HSE06 run on Si vacancy near the interface of SiO2 on Si(001) under 1.5% biaxial compression, 2.1 Å into the Si from interface 1, at a site bonded to 4 Si (remark: one site in one model; this method missed its lab check; includes rebonding) finished: vertical level above valence band of Si (charge -1 to 0) = 0.22 eV, relaxation energy after the vertical transition (charge -1 to 0) = 0.40 eV, mass-weighted displacement ΔQ between the charge states (0/-1) = 9.5 amu^½ Å
HSE06 run on Si dangling bond (backed by three Si) near the interface of HfO2/SiO2 on Si(001) (model 2), 0.6 Å into the Si from interface 4, the lower (001) face of Si against SiO2 (remark: one site in one model; this method failed its lab check) finished: vertical level above valence band of Si (charge 0 to -1) = 1.08 eV, relaxation energy after the vertical transition (charge 0 to -1) = 0.26 eV, vertical level above valence band of Si (charge -1 to 0) = 0.44 eV, relaxation energy after the vertical transition (charge -1 to 0) = 0.39 eV, mass-weighted displacement ΔQ between the charge states (0/-1) = 2.8 amu^½ Å